Formula, Space group, Case, Functional, Remark, Result
orthorhombic Al1 Ti5, "Cmmm, No. 65", -, PET-MAD-S 1.6 (machine-learned potential), -, isotropic shear modulus μ (Hill approximation) 48.16 GPa; aggregate Young's modulus Y (VRH) 124.5 GPa; ν_H 0.292; longitudinal acoustic velocity (polycrystalline average) 6.136 km s⁻¹; aggregate shear-wave velocity V_S 3.325 km s⁻¹; Debye temperature from elastic constants 430.3 K
monoclinic As2 Ga5 P1 Sb2(010) surface, "Cm, No. 8", 6.1 Å thick layer, HISS, -, calculated band gap 0.9 eV
monoclinic Sb3 Sn1 Te6, "Cm, No. 8", "atomically thin sheet, 1-layer-thick film", r2SCAN+D3(BJ), -, E_f -0.1 eV per atom
Ni3Ti-type TiPt3, -, "Ag on the Ti site (site 1 of 2), 1 out of 8", DFT-r2SCAN, -, substitution energy E_sub 4.1 eV
GdInO3, P63cm, "Ba substituting for Gd (site 2 of 2), 1 in 6", DFT-PBEsol, -, unit-cell parameter a 6.406 Å; lattice constant c 12.35 Å; avg. dopant–NN distance (7 neighbors) 2.652 Å; relative change in mean atomic volume 2.722 %
monoclinic Co3 Ni2 O8, "C2/m, No. 12", -, DFT-PBEsol, -, longitudinal acoustic velocity (polycrystalline average) 6.911 km s⁻¹; aggregate shear-wave velocity V_S 3.761 km s⁻¹; Debye temperature from elastic constants 598.9 K
orthorhombic Co1 Cu2 Pt3(110) surface, "Pmm2, No. 25", 8.7 Å thick layer, DFT-PBEsol, -, total magnetic moment per atom 0.4 μB/atom
La3PdGa3Ge2, P-62m, "Bi substituting for Ge, 25% Bi", DFT-HSE06, -, DOS within ~0.4 eV of E_F 0.376 states/eV per atom
tetragonal Au2 Ca2 La1(100) surface, "P4/mbm, No. 127", 11.8 Å thick layer, DFT-HSE06, doubtful: it includes the strain energy of another functional's geometry, surface energy γ 0.8 J/m2
orthorhombic Cd1 Hg2 Te3, "Cmc21, No. 36", -, DFT-HSE06, -, direction-averaged hole mass m_h (harmonic mean) 0.114 m₀
monoclinic Hf3 O12 Pb4 Ti1, "Pm, No. 6", "Al on the Pb site (site 2 of 3), x_Al = 12.5%", GAM, -, net spin magnetic moment per cell 1.002 μB; largest local magnetic moment (spin contribution) 0.785 μB
monoclinic S4 Te1 Zr1, "C2/m, No. 12", "atomically thin sheet, 2 monolayers", MS-B86bl, -, direction-averaged hole mass m_h (harmonic mean) 0.288 m₀
tetragonal Al1 Ru3 Ta4, "P4/mmm, No. 123", -, HSEsol, -, calculated band gap 0.0 eV
Ca3Pt4Zn7, P-1, "Cd substituting for Zn (next to 3 Pt and 5 Zn), 1 in 14", DFT-PBEsol, -, DOS within ~0.4 eV of E_F 0.381 states/eV per atom
312 MAX phase Zr3C2Sn, -, "Hf on the Zr site (3-fold site), 1 out of 18", HISS, -, DOS within ~0.4 eV of E_F 0.218 states/eV per atom
tetragonal Ba2 Ga3 Pt4 Sn1, "P-4m2, No. 115", "neutral antisite Sn on the Pt sublattice (site 2 of 3), 30-atom simulation cell, with respect to the elemental phases", r2SCAN+SOC, doubtful: it includes the strain energy of another functional's geometry, E_form 1.1 eV
trigonal Sn2 Sr1, "P-3m1, No. 164", "Bi on the Sn site, 1 out of 18", DFT-HSE06, -, substitution energy E_sub 0.6 eV
tetragonal Ga1 Nb1 Pt6, "P4/mmm, No. 123", "neutral Ga vacancy defect, 32-atom simulation cell, with respect to the elemental phases", DFT-r2SCAN, -, E_form 1.7 eV
MgY2, P4/mmm, "(110) surface, 7.8 Å film", DFT-r2SCAN, -, WF 3.2 eV
TiNb10, C2/m, "Ta substituting for Nb (site 1 of 5), 1 in 30", DFT-r2SCAN, -, unit-cell parameter a 13.61 Å; lattice parameter b 4.688 Å; lattice constant c 7.145 Å; avg. dopant–NN distance (8 neighbors) 2.868 Å; relative change in mean atomic volume 0.020 %
YZr11, P6/mmm, "neutral Zr vacancy (next to 2 Y and 10 Zr), 36-atom cell, Zr-rich", OFR2, doubtful: it includes the strain energy of another functional's geometry, E_form 2.4 eV
rhombohedral As1 Hg1 Sb1(11-20) surface, "R3m, No. 160", 5.8 Å thick layer, DFT-PBEsol, -, surface energy γ 0.4 J/m2
rhombohedral B1 Pd6 Si1 Sr2, "R-3m, No. 166", "La on the Sr site, 1 out of 8", DFT-PBEsol, -, DOS within ~0.4 eV of E_F 0.396 states/eV per atom
In6AlP6Sb, R3m, "neutral P vacancy (site 3 of 6), 42-atom cell", DFT-HSE06, -, calculated gap between the highest occupied and lowest unoccupied levels 0.000 eV
tetragonal Ba1 Bi1 La1, "I4/mmm, No. 139", "neutral La interstitial, 30-atom simulation cell, with respect to the elemental phases", PET-MAD-S 1.6 (machine-learned potential), -, E_form 2.4 eV
tetragonal B2 Rh5 Sc2 Ti1, "P4/mbm, No. 127", "P on the B site, 1 out of 8", DFT-r2SCAN, -, DOS within ~0.4 eV of E_F 0.296 states/eV per atom
rhombohedral Au1 Ba1 O2(10-10) surface, "R-3m, No. 166", 10.9 Å thick layer, WC, -, WF 4.3 eV
monoclinic Al4 Ni7 Pt1, "Pm, No. 6", -, EAM (force field), -, average volume per atom 13 Å3/atom
hexagonal Al3 Ga2 Ru1 Sc3, "P-62m, No. 189", -, DFT-r2SCAN, -, DOS within ~0.2 eV of E_F 0.504 states/eV per atom
cubic Al2 Pd1, "Fm-3m, No. 225", -, DFT-r2SCAN, -, unit-cell parameter a 5.902 Å
In1 N1 Sr1, -, "thin film exposing the (100) face, thickness: approx. 10 Å, indexing: ordered cell, substitution: Tl for outermost In", DFT-PBEsol, -, ⟨d_NN⟩ 2.215 Å; thickness between the outermost atoms 8.166 Å; separation between a replacement atom and the closest atom in the rest of the thin film 2.103 Å
Rh2 Sc3, -, "thin film exposing the (0001) face, roughly 11 Å in thickness, outermost Sc sites occupied by Lu", DFT-r2SCAN, -, WF 2.5 eV